Calculated properties

Compound, Case, Method, Remark, CQ(⁷⁵As) [MHz], η_EFG
ZB gallium arsenide, "Pd atom occupying a Ga lattice site (Pd_{Ga}), charge -1, spin 1, about C3v symmetry, nucleus: As with 4 Ga at 2.44 to 2.45 Å, 6.25 Å from the atom with the most spin, mean of 3 alike", HSE06, "the ground state is unsure; sensitive to the k-mesh; rough, as it's sensitive to the k-mesh", -8.48, 0.84